DFT results

formula & system & method & remark & result \\
\hline
short-circuited IrO2(101)/ZnO(0001)/IrO2(101) capacitor with a wurtzite film and O-terminated electrodes & 8 cation planes thick, rutile IrO2 strained to fit the film, abrupt single-domain model & LDA on r2SCAN+rVV10 geometries & the same calculation in r2SCAN+rVV10 missed its lab check; sensitive to spin; a band edge is near the Fermi level in r2SCAN+rVV10, so carriers may spill into the film; includes any change in the interface's bonding & change in the electron barrier on polarization switching (pointing away from the electrode minus toward it) 0.61 eV \\
Pd_Sc in ScSi(010) (Sc termination, depth 2.6 Å) & c < a < b setting & r2SCAN+rVV10 on rescaled rev-vdW-DF2 geometries & the same calculation in rev-vdW-DF2 missed its lab check on pure metals & substitution energy (Pd taken from solid Pd, Sc returned to solid Sc) 1.70 eV; segregation energy (from the like site 4.8 Å deep, negative if this site is favored) -0.01 eV \\
bare Ta(110) & ordered monolayer of the phosphonic acid C6H7O3P (R-PO(OH)2 → RPO3* + H2, R = phenyl) & rev-vdW-DF2 & not checked against measurements; a small difference, which magnifies errors & reaction energy per added molecule (on going from 3.72 to 4.35 per nm², negative if favourable) -3.4 eV; reaction energy per added molecule (on going from 4.35 to 5.21 per nm², negative if favourable) -2.1 eV \\
SiO2 on Si(001) & Si atom (bonded to 4 Si at 2.34 to 2.36 Å; 3.0 Å from the defect's centre; 6.5 Å into the Si from the interface) at interstitial H (charge +1; 7.0 Å into the Si from the interface) in a stack & HSE06 ΔSCF & atoms' shifts narrowly missed their lab check; one small model of the interface; the frozen core made Si's shifts 12% too large in test molecules & core-level Si 2p binding-energy shift (relative to the same atom without the defect) 0.43 eV \\